With RPBE, we obtain for Ga<sub>3</sub>PAsSb (P3m1) an E<sub>form</sub> of -0.3 eV atom⁻¹. With PET-MAD-S 1.6 (machine-learned potential), we obtain for ZnSiN<sub>2</sub> (P3m1) (uniaxial strain ∥ [0001]: -1%) a total energy per atom referenced to zero strain of 1.168 meV per atom and a stress along the uniaxial loading direction (positive for tension) of -3.690 GPa. With LDA, we obtain for chalcopyrite ZnSnAs2 (I-42d) a C<sub>44</sub> of 42.91 GPa, an isotropic Poisson ratio (VRH) of 0.282, a polycrystalline P-wave velocity of 4.383 km s⁻¹, a polycrystalline transverse sound velocity of 2.415 km s⁻¹ and a Debye characteristic temperature from elastic data of 274.4 K. In experiments on it, the transverse speed of sound is 2.49 km/s and the Debye temperature is 271.1 K (extrapolated to 0 K). With PET-OMat-S (machine-learned potential), we obtain for Sn<sub>2</sub>HfTiO<sub>6</sub> (I4mm) (pressure: 12 GPa) a cell volume per atom of 13 Å^3/atom. With GFN1-xTB (tight binding), we obtain for α-Si<sub>3</sub>N<sub>4</sub> (+2.4% (11-20) biaxial strain) (remark: doubtful) a harmonic mean of the directional hole effective masses of 2.411 mₑ. With vdW-DF2, we obtain for TiWZn<sub>6</sub> (P4/mmm) (+2% (001) biaxial strain) a cell volume per atom of 16 Å^3/atom. With PBE+U, we obtain for K<sub>5</sub>Co<sub>2</sub>FeO<sub>6</sub> (I-42d) a largest on-site spin moment of 4.090 μB. With GGA-PBEsol, we obtain for CSi<sub>7</sub> (R3) (uniaxial strain ∥ [11-20]: -1%) a density of electronic states g(E) within roughly 0.2 eV on either side of the Fermi level of 0.146 states/eV per atom, a total energy per atom referenced to zero strain of 0.793 meV per atom and a stress along the uniaxial loading direction (positive for tension) of -1.625 GPa. Calculations on Pb<sub>4</sub>SSe<sub>3</sub> (P-6m2) with GGA-PBEsol (remark: without LO-TO splitting) yield a maximum zone-center phonon frequency (no LO-TO splitting) of 176 cm-1. With rev-vdW-DF2, we obtain for Sn3Ge2C9 (R3m) a density of electronic states g(E) within roughly 0.4 eV on either side of the Fermi level of 0.123 states/eV per atom. With GGA-PBEsol, we obtain for Ba2LaRuO6 (No. 148) (external pressure of 1.5 GPa) a calculated VBM–CBM gap of 0.2 eV. Calculations on Mo3ReS4Se4 (No. 6) (ε_biax = -2.4% in the (001) plane) with r2SCAN+D3(BJ) yield a longest Mo bond length in the first coordination shell of 2.558 Å and a relative change in the (001) interplanar spacing of 1.313 %.